Relaxed structures from a DFT study of interstitial H at the Ga core of the 90° Shockley partial in GaSb (F-43m)

They can include metastable forms and reference structures, such as a clean host or a free molecule. Learned potentials proposed many of the starting structures, and made any amorphous part.

The defect in the dipole's cell (Ga288HSb288, charge +1), relaxed in r2SCAN:
577
Lattice="21.2393 -21.3152 0.0118 23.7565 21.3152 -0.032 0 0 17.3492" pbc="T T T"
Sb 22.116 -18.209 0.015
Ga 24.59 -17.309 0.014
Sb 24.484 -14.653 0.009
Sb 16.973 -14.639 0.011
Ga 19.482 -13.751 0.014
Ga 26.948 -13.718 0.003
Sb 11.881 -11.099 0.021
Sb 19.444 -11.089 0.009
Sb 26.917 -11.077 -0.001
Ga 21.953 -10.208 0.006
Sb 21.986 -7.548 0.005
Ga 16.985 -6.66 -0.001
Ga 24.493 -6.657 0
Ga 31.917 -6.703 0.014
Ga 9.3 -6.63 0.018
Sb 31.967 -4.053 0.013
Sb 9.207 -3.964 0.021
Sb 24.614 -3.996 -0.002
Ga 4.145 -3.104 0.02
Ga 19.668 -3.112 -0.003
Ga 27.124 -3.097 -0.009
Sb 20.03 -0.465 -0.004
Ga 1.224 0.448 0.038
Sb 22.862 3.105 -0.008
Sb 38.35 3.061 0.005
Ga 25.386 4.014 -0.007
Ga 40.845 4.017 -0.009
Ga 18.029 4.069 -0.006
Sb 33.098 6.603 0.023
Sb 18.072 6.698 -0.001
Sb 25.503 6.669 -0.004
Ga 28.025 7.548 0.001
Ga 35.628 7.521 -0.005
Ga 20.56 7.569 -0.007
Sb 20.576 10.213 -0.001
Sb 28.063 10.211 -0.002
Ga 15.608 11.045 0.022
Ga 23.063 11.109 -0.009
Ga 30.58 11.094 0.013
Sb 23.022 13.763 -0.011
Sb 30.552 13.764 -0.003
Ga 18.054 14.572 -0.016
Ga 25.514 14.655 -0.012
Sb 25.407 17.312 -0.018
Ga 20.402 18.18 -0.016
Sb 3.768 -0.449 0.105
Ga 8.566 0.428 0.08
Ga 33.075 3.91 0.069
Sb 15.583 13.681 0.065
Ga 34.467 -3.264 0.187
Ga 15.361 0.72 0.229
Sb 34.986 -0.685 0.695
H 13.754 0.591 0.714
Ga 12.243 0.68 1.581
Sb 37.624 -0.659 1.918
Sb 13.221 -3.874 2.01
Sb 11.843 3.25 2.043
Sb 30.622 -11.093 2.143
Ga 13.17 -6.567 2.097
Ga 15.852 -3.082 2.137
Sb 31.106 -0.499 2.119
Sb 23.74 -0.446 2.148
Ga 26.289 0.461 2.09
Ga 42.51 0.47 2.141
Sb 26.641 3.107 2.149
Ga 7.021 4.058 2.127
Ga 9.405 7.598 2.098
Ga 24.119 18.192 2.149
Sb 18.386 -18.194 2.18
Ga 20.875 -17.294 2.184
Sb 20.75 -14.642 2.178
Sb 28.182 -14.62 2.155
Ga 15.657 -13.798 2.181
Ga 23.242 -13.756 2.175
Sb 15.651 -11.109 2.172
Sb 23.2 -11.101 2.17
Ga 33.123 -10.287 2.157
Ga 10.622 -10.17 2.195
Ga 18.176 -10.214 2.18
Ga 25.688 -10.204 2.171
Sb 33.113 -7.662 2.162
Sb 25.715 -7.553 2.167
Sb 10.63 -7.472 2.182
Sb 18.214 -7.54 2.186
Ga 20.743 -6.663 2.175
Ga 28.208 -6.673 2.159
Sb 5.451 -3.971 2.198
Sb 20.871 -3.999 2.181
Sb 28.304 -4.017 2.159
Ga 38.005 -3.273 2.167
Ga 30.799 -3.156 2.184
Ga 23.399 -3.095 2.164
Ga 7.956 -3.024 2.232
Ga 18.936 0.451 2.2
Sb 4.588 3.1 2.174
Sb 19.157 3.105 2.171
Ga 36.935 3.858 2.167
Ga 21.657 4.005 2.165
Ga 29.211 3.968 2.158
Ga 14.299 4.14 2.152
Sb 29.297 6.642 2.161
Sb 36.885 6.567 2.156
Sb 21.766 6.659 2.164
Sb 14.347 6.754 2.164
Ga 31.842 7.503 2.205
Ga 16.846 7.559 2.171
Ga 24.265 7.564 2.164
Sb 16.852 10.191 2.186
Sb 24.304 10.222 2.164
Sb 31.867 10.197 2.179
Ga 19.33 11.085 2.168
Ga 26.809 11.115 2.164
Sb 19.289 13.731 2.168
Sb 26.785 13.777 2.161
Ga 21.763 14.634 2.16
Ga 29.293 14.679 2.169
Sb 21.651 17.286 2.15
Sb 23.771 20.851 2.161
Ga 35.588 -6.817 2.274
Sb 16.444 -0.466 2.279
Ga 5.073 0.457 2.258
Sb 34.289 3.008 2.291
Sb 35.561 -4.187 2.375
Sb 7.666 -0.361 2.425
Ga 33.551 0.443 2.611
Sb 12.675 -0.418 3.975
Ga 12.055 -3.026 4.237
Sb 41.226 -0.466 4.246
Ga 29.877 0.448 4.239
Ga 38.652 0.45 4.201
Sb 16.969 -14.653 4.343
Sb 24.477 -14.656 4.345
Ga 19.481 -13.764 4.344
Ga 26.953 -13.766 4.34
Sb 19.447 -11.103 4.342
Sb 26.904 -11.121 4.335
Ga 14.393 -10.165 4.331
Ga 21.955 -10.218 4.339
Ga 29.384 -10.25 4.319
Sb 21.99 -7.559 4.337
Sb 29.38 -7.619 4.327
Sb 14.41 -7.471 4.306
Ga 31.88 -6.85 4.331
Ga 24.492 -6.659 4.333
Sb 31.882 -4.234 4.328
Sb 24.612 -4.003 4.328
Ga 19.627 -3.089 4.344
Ga 27.116 -3.108 4.324
Sb 27.389 -0.454 4.3
Ga 1.242 0.458 4.331
Sb 15.446 3.114 4.291
Sb 22.874 3.106 4.33
Sb 38.318 3.094 4.32
Sb 8.189 3.229 4.334
Ga 17.939 3.993 4.334
Ga 25.401 4.008 4.32
Ga 40.841 4.003 4.308
Ga 10.639 4.141 4.269
Sb 18.037 6.644 4.339
Sb 25.517 6.672 4.326
Sb 10.646 6.76 4.258
Ga 20.528 7.535 4.331
Ga 35.629 7.504 4.336
Ga 13.125 7.602 4.336
Ga 28.04 7.561 4.325
Sb 13.118 10.224 4.337
Sb 20.561 10.185 4.331
Sb 28.087 10.234 4.327
Ga 23.047 11.093 4.333
Ga 30.61 11.14 4.338
Sb 23.01 13.748 4.329
Sb 30.616 13.828 4.33
Ga 18.054 14.594 4.346
Ga 25.5 14.64 4.327
Sb 25.383 17.295 4.32
Ga 20.409 18.198 4.314
Sb 22.124 -18.205 4.352
Ga 24.598 -17.304 4.355
Sb 11.881 -11.11 4.356
Ga 16.957 -6.617 4.351
Ga 9.382 -6.511 4.362
Sb 39.217 -4.074 4.361
Sb 17.05 -3.943 4.364
Sb 9.394 -3.8 4.365
Ga 4.111 -3.118 4.354
Sb 3.75 -0.46 4.358
Sb 20.005 -0.443 4.422
Ga 15.165 0.459 4.389
Ga 22.553 0.456 4.353
Sb 30.437 3.063 4.355
Sb 33.092 6.592 4.406
Ga 15.619 11.032 4.364
Sb 15.603 13.657 4.405
Ga 34.292 -3.291 4.54
Ga 33.058 3.896 4.466
Ga 8.78 0.664 4.702
Sb 33.804 -0.697 5.065
Ga 11.048 0.662 5.741
Sb 31.155 -0.672 6.258
Sb 37.666 -0.506 6.434
Ga 42.489 0.455 6.421
Sb 11.815 3.148 6.384
Ga 9.417 7.586 6.45
Sb 18.358 -18.206 6.514
Ga 20.855 -17.309 6.519
Sb 20.737 -14.653 6.518
Sb 28.181 -14.611 6.524
Ga 23.232 -13.769 6.516
Ga 15.704 -13.745 6.511
Sb 15.674 -11.074 6.496
Sb 23.188 -11.113 6.512
Sb 30.627 -11.096 6.487
Ga 33.115 -10.252 6.519
Ga 10.622 -10.174 6.524
Ga 18.196 -10.2 6.507
Ga 25.677 -10.221 6.502
Sb 25.697 -7.572 6.503
Sb 33.109 -7.626 6.527
Sb 10.631 -7.477 6.526
Sb 18.231 -7.537 6.501
Ga 20.755 -6.661 6.503
Ga 28.19 -6.711 6.498
Ga 13.166 -6.565 6.497
Sb 28.255 -4.068 6.5
Sb 5.423 -4.007 6.513
Sb 20.882 -4.003 6.498
Sb 13.215 -3.872 6.493
Ga 30.744 -3.273 6.476
Ga 37.963 -3.171 6.509
Ga 7.914 -3.051 6.518
Ga 23.409 -3.101 6.498
Sb 23.76 -0.454 6.51
Ga 26.267 0.479 6.489
Sb 4.586 3.113 6.515
Sb 19.13 3.092 6.505
Sb 26.62 3.121 6.5
Ga 14.298 4.016 6.473
Ga 21.642 3.991 6.494
Ga 29.171 4.006 6.494
Ga 37.041 3.987 6.527
Ga 7.028 4.071 6.532
Sb 21.759 6.65 6.499
Sb 14.329 6.661 6.483
Sb 29.281 6.669 6.504
Sb 36.951 6.655 6.503
Ga 16.817 7.528 6.509
Ga 24.262 7.548 6.494
Ga 31.818 7.543 6.541
Sb 16.843 10.167 6.53
Sb 24.301 10.207 6.497
Sb 31.859 10.223 6.516
Ga 19.326 11.058 6.501
Ga 26.806 11.095 6.497
Sb 19.299 13.703 6.499
Sb 26.773 13.756 6.493
Ga 21.762 14.642 6.496
Ga 29.278 14.65 6.493
Sb 21.655 17.299 6.488
Ga 24.126 18.205 6.489
Sb 23.797 20.867 6.467
Ga 35.596 -6.804 6.578
Sb 35.568 -4.174 6.647
Ga 15.808 -3.011 6.551
Sb 7.327 -0.435 6.621
Ga 4.847 0.453 6.564
Ga 18.683 0.453 6.574
Sb 34.521 3.06 6.635
Sb 16.075 -0.35 6.73
Ga 35.24 0.488 6.945
Sb 11.057 -0.416 8.23
Ga 30.144 0.45 8.54
Sb 14.445 -7.519 8.642
Ga 11.704 -3.01 8.559
Sb 27.559 -0.457 8.589
Sb 41.385 -0.469 8.627
Ga 38.903 0.434 8.553
Sb 30.475 3.092 8.634
Ga 10.676 4.094 8.57
Sb 10.643 6.719 8.61
Ga 13.127 7.561 8.648
Sb 22.114 -18.208 8.69
Ga 24.588 -17.308 8.691
Sb 24.484 -14.652 8.685
Sb 16.973 -14.639 8.686
Ga 19.482 -13.752 8.688
Ga 26.948 -13.717 8.68
Sb 11.881 -11.098 8.697
Sb 19.444 -11.09 8.682
Sb 26.917 -11.077 8.674
Ga 14.405 -10.198 8.669
Ga 21.953 -10.208 8.679
Ga 29.407 -10.205 8.655
Sb 29.426 -7.562 8.668
Sb 21.986 -7.548 8.678
Ga 16.983 -6.65 8.672
Ga 24.493 -6.658 8.674
Ga 31.918 -6.703 8.688
Ga 9.3 -6.625 8.695
Sb 31.967 -4.053 8.688
Sb 39.208 -4.103 8.654
Sb 9.207 -3.96 8.699
Sb 17.106 -3.988 8.665
Sb 24.614 -3.997 8.671
Ga 4.144 -3.103 8.696
Ga 19.658 -3.109 8.67
Ga 27.124 -3.097 8.664
Sb 20.017 -0.462 8.666
Ga 1.224 0.449 8.712
Ga 22.531 0.458 8.651
Sb 8.262 3.109 8.665
Sb 22.859 3.104 8.667
Sb 38.349 3.061 8.68
Sb 15.52 3.234 8.672
Ga 33.075 3.91 8.743
Ga 25.383 4.013 8.667
Ga 40.845 4.017 8.665
Ga 17.998 4.059 8.671
Sb 33.098 6.603 8.698
Sb 18.068 6.69 8.676
Sb 25.501 6.669 8.67
Ga 28.023 7.548 8.675
Ga 35.628 7.521 8.669
Ga 20.553 7.567 8.669
Sb 13.124 10.186 8.655
Sb 20.575 10.212 8.674
Sb 28.062 10.211 8.673
Ga 15.608 11.047 8.698
Ga 23.062 11.109 8.666
Ga 30.58 11.095 8.688
Sb 15.583 13.682 8.74
Sb 23.022 13.763 8.664
Sb 30.553 13.765 8.672
Ga 18.054 14.573 8.658
Ga 25.514 14.655 8.663
Sb 25.406 17.312 8.658
Ga 20.403 18.181 8.659
Sb 3.767 -0.449 8.78
Ga 8.585 0.432 8.764
Ga 34.467 -3.263 8.862
Ga 14.942 0.677 9.006
Sb 34.987 -0.684 9.369
Ga 12.657 0.667 10.02
Sb 37.624 -0.658 10.593
Sb 13.226 -3.861 10.68
Sb 11.877 3.158 10.702
Sb 28.185 -14.621 10.83
Ga 23.241 -13.755 10.849
Sb 15.651 -11.109 10.847
Sb 23.199 -11.101 10.845
Sb 30.623 -11.095 10.818
Ga 33.123 -10.285 10.831
Ga 25.688 -10.203 10.845
Sb 33.113 -7.661 10.837
Sb 25.715 -7.552 10.842
Ga 20.742 -6.663 10.848
Ga 28.208 -6.672 10.834
Ga 13.172 -6.552 10.771
Sb 20.871 -4 10.85
Sb 28.304 -4.016 10.834
Ga 38.005 -3.273 10.842
Ga 23.398 -3.095 10.836
Ga 15.856 -3.049 10.81
Sb 31.106 -0.499 10.793
Sb 23.743 -0.446 10.812
Ga 26.291 0.462 10.76
Ga 42.509 0.471 10.816
Sb 4.588 3.1 10.848
Sb 19.155 3.103 10.839
Sb 26.641 3.108 10.822
Ga 36.935 3.858 10.842
Ga 21.652 4.004 10.838
Ga 29.211 3.969 10.832
Ga 7.022 4.056 10.8
Ga 14.284 4.155 10.799
Sb 29.297 6.643 10.835
Sb 36.884 6.567 10.831
Sb 21.766 6.658 10.837
Sb 14.353 6.762 10.839
Ga 9.409 7.595 10.771
Ga 16.848 7.565 10.844
Ga 24.264 7.564 10.838
Sb 24.304 10.222 10.838
Ga 19.332 11.088 10.843
Ga 26.809 11.116 10.839
Sb 19.291 13.733 10.843
Sb 26.786 13.778 10.836
Ga 21.764 14.635 10.835
Ga 29.293 14.681 10.843
Sb 21.652 17.287 10.825
Ga 24.119 18.193 10.824
Sb 23.771 20.851 10.836
Sb 18.385 -18.193 10.854
Ga 20.874 -17.293 10.859
Sb 20.749 -14.642 10.852
Ga 15.657 -13.797 10.855
Ga 10.622 -10.165 10.869
Ga 18.176 -10.213 10.853
Sb 10.634 -7.467 10.856
Sb 18.214 -7.54 10.856
Ga 35.588 -6.816 10.949
Sb 5.452 -3.97 10.873
Ga 30.799 -3.157 10.859
Ga 7.958 -3.022 10.91
Sb 16.42 -0.434 10.892
Ga 18.911 0.45 10.864
Ga 5.074 0.458 10.932
Ga 31.842 7.504 10.88
Sb 16.855 10.195 10.86
Sb 31.868 10.199 10.854
Sb 35.561 -4.186 11.05
Sb 34.289 3.008 10.966
Sb 7.666 -0.36 11.099
Ga 33.551 0.443 11.285
Sb 12.668 -0.377 12.554
Ga 12.074 -2.975 12.901
Sb 41.226 -0.466 12.921
Ga 29.876 0.448 12.913
Ga 38.652 0.45 12.876
Sb 15.446 3.107 12.937
Ga 10.664 4.115 12.894
Sb 10.652 6.741 12.923
Sb 22.123 -18.204 13.026
Ga 24.597 -17.303 13.027
Sb 16.969 -14.653 13.018
Sb 24.476 -14.656 13.019
Ga 19.48 -13.763 13.019
Ga 26.952 -13.765 13.011
Sb 11.882 -11.109 13.029
Sb 19.447 -11.102 13.015
Sb 26.904 -11.12 13.009
Ga 14.393 -10.163 13.005
Ga 21.954 -10.217 13.014
Ga 29.384 -10.249 12.991
Sb 21.99 -7.558 13.01
Sb 29.38 -7.618 13.001
Sb 14.411 -7.468 12.977
Ga 31.88 -6.85 13.006
Ga 24.491 -6.658 13.008
Ga 16.96 -6.62 13.021
Ga 9.386 -6.502 13.034
Sb 31.882 -4.234 13.003
Sb 39.217 -4.073 13.036
Sb 24.612 -4.002 13.001
Sb 17.055 -3.948 13.022
Sb 9.411 -3.79 13.036
Ga 4.111 -3.118 13.029
Ga 19.631 -3.094 13.016
Ga 27.116 -3.107 12.999
Sb 3.749 -0.459 13.031
Sb 27.388 -0.453 12.973
Ga 15.154 0.445 13.022
Ga 1.242 0.459 13.006
Ga 22.568 0.456 13.019
Sb 22.877 3.107 13.001
Sb 30.437 3.063 13.029
Sb 38.318 3.094 12.995
Sb 8.201 3.229 13.002
Ga 17.933 3.991 12.999
Ga 25.403 4.01 12.994
Ga 40.841 4.003 12.983
Sb 18.039 6.642 13.01
Sb 25.519 6.673 12.999
Ga 20.529 7.535 13.004
Ga 35.629 7.505 13.011
Ga 13.123 7.606 13.002
Ga 28.042 7.563 12.999
Sb 13.117 10.226 13.012
Sb 20.562 10.185 13.005
Sb 28.089 10.236 13.001
Ga 15.619 11.033 13.037
Ga 23.047 11.093 13.007
Ga 30.612 11.143 13.012
Sb 23.011 13.748 13.004
Sb 30.619 13.832 13.004
Ga 18.054 14.595 13.02
Ga 25.5 14.641 13.001
Sb 25.384 17.295 12.995
Ga 20.409 18.198 12.989
Sb 20.027 -0.449 13.065
Ga 33.058 3.897 13.141
Sb 33.092 6.593 13.08
Sb 15.603 13.658 13.08
Ga 34.291 -3.29 13.215
Ga 8.778 0.663 13.372
Sb 33.803 -0.697 13.74
Ga 11.07 0.678 14.364
Sb 31.153 -0.671 14.933
Sb 11.813 3.155 15.048
Sb 37.666 -0.506 15.108
Ga 42.489 0.455 15.096
Ga 14.293 4.02 15.101
Ga 9.417 7.583 15.107
Sb 23.797 20.867 15.141
Sb 18.358 -18.206 15.189
Ga 20.855 -17.309 15.193
Sb 20.737 -14.653 15.193
Sb 28.182 -14.611 15.196
Ga 23.232 -13.768 15.19
Ga 15.704 -13.745 15.186
Sb 15.674 -11.074 15.169
Sb 23.188 -11.112 15.186
Sb 30.627 -11.098 15.157
Ga 33.115 -10.252 15.193
Ga 10.623 -10.172 15.198
Ga 18.196 -10.201 15.182
Ga 25.677 -10.22 15.176
Sb 25.696 -7.571 15.178
Sb 33.109 -7.626 15.203
Sb 10.633 -7.475 15.198
Sb 18.232 -7.539 15.174
Ga 20.756 -6.662 15.178
Ga 28.189 -6.71 15.173
Ga 13.168 -6.56 15.168
Sb 28.254 -4.067 15.174
Sb 5.426 -4.006 15.187
Sb 20.885 -4.004 15.171
Sb 13.215 -3.865 15.157
Ga 30.744 -3.272 15.151
Ga 37.963 -3.171 15.184
Ga 7.92 -3.055 15.183
Ga 15.82 -3.052 15.221
Ga 23.412 -3.1 15.173
Sb 23.763 -0.453 15.184
Ga 4.844 0.453 15.236
Ga 18.754 0.45 15.221
Ga 26.269 0.48 15.165
Sb 4.588 3.114 15.187
Sb 19.139 3.095 15.169
Sb 26.622 3.122 15.174
Ga 21.65 3.994 15.167
Ga 29.172 4.007 15.169
Ga 37.041 3.987 15.201
Ga 7.031 4.071 15.194
Sb 14.329 6.665 15.152
Sb 21.763 6.652 15.171
Sb 29.282 6.67 15.178
Sb 36.951 6.655 15.177
Ga 16.819 7.529 15.177
Ga 24.266 7.549 15.169
Ga 31.819 7.544 15.216
Sb 16.843 10.169 15.204
Sb 24.302 10.208 15.172
Sb 31.86 10.225 15.19
Ga 19.327 11.058 15.174
Ga 26.807 11.096 15.171
Sb 19.299 13.703 15.173
Sb 26.774 13.757 15.167
Ga 21.762 14.642 15.17
Ga 29.279 14.65 15.166
Sb 21.655 17.299 15.163
Ga 24.126 18.205 15.163
Ga 35.596 -6.804 15.253
Sb 35.567 -4.174 15.322
Sb 7.324 -0.439 15.285
Sb 16.171 -0.395 15.303
Sb 34.521 3.061 15.31
Ga 35.239 0.488 15.62
Sb 11.039 -0.433 16.879
Ga 11.71 -3.029 17.238
Ga 38.903 0.434 17.228
Ga 30.143 0.45 17.216
Ga 10.655 4.111 17.214
Ga 14.405 -10.199 17.343
Ga 29.407 -10.206 17.327
Sb 29.426 -7.563 17.342
Sb 14.444 -7.52 17.314
Sb 39.207 -4.104 17.328
Sb 17.116 -3.996 17.342
Sb 27.557 -0.457 17.267
Sb 41.385 -0.469 17.302
Ga 22.542 0.459 17.33
Sb 8.253 3.107 17.335
Sb 30.475 3.092 17.309
Sb 15.523 3.306 17.331
Sb 10.637 6.732 17.278
Ga 13.126 7.557 17.318
Sb 13.123 10.183 17.33
